Calculated properties

We ran PET-OMAD-S (machine-learned potential) on tetragonal CaZnGa$_{2}$Al (space group I$\bar{4}$m2) (biaxial ε$_{∥}$ = +1.5%, (001) plane) and found that its V/N is 19 Å³/atom.
When tetragonal Au$_{5}$InSb (space group P4/mmm) is calculated with BEEF-vdW, the V/N is 22 Å³/atom.
When trigonal Ba$_{3}$P$_{2}$O$_{2}$S$_{6}$ (space group P$\bar{3}$m1) is calculated with LDA, the V/N is 23 Å³/atom.
We ran PBEsol on monoclinic NaZnSO$_{4}$F (space group C2/c) and found that its V/N is 12 Å³/atom.
We ran BLYP on cubic Ag$_{3}$BiSe$_{4}$ (space group P$\bar{4}$3m) and found that its V/N is 31 Å³/atom.
We ran SCAN+rVV10 on cubic Y$_{3}$AlC (space group Pm$\bar{3}$m) and found that its V/N is 23 Å³/atom.
When ZnCd3STe3 (space group P3m1) is calculated with LDA, the V/N is 30 Å³/atom.
We ran HSE06 on chalcopyrite MgSiAs$_{2}$ (space group I$\bar{4}$2d) and found that its V/N is 23 Å³/atom.
When tetragonal FeMn$_{4}$ (space group I4/m) (under 4 GPa pressure) is calculated with PET-OMat-S (machine-learned potential), the V/N is 11 Å³/atom.
When monoclinic ordered AgInTe$_{0.5}$Se$_{1.5}$ (space group C2) is calculated with r2SCAN, the V/N is 29 Å³/atom.
When hexagonal YZn$_{3}$Al$_{2}$ (space group P6/mmm) is calculated with r²SCAN+SOC, the V/N is 17 Å³/atom.
When CaPAs (space group P21/m) is calculated with rev-vdW-DF2, the V/N is 22 Å³/atom.